DFT results

GGA-PBEsol predicts that VAgP2 [R-3m] has an enthalpy of formation of -0.2 eV per atom. PET-OMat-S (machine-learned potential) predicts that HfMo2N3 [P-3m1] has an enthalpy of formation of -0.7 eV per atom.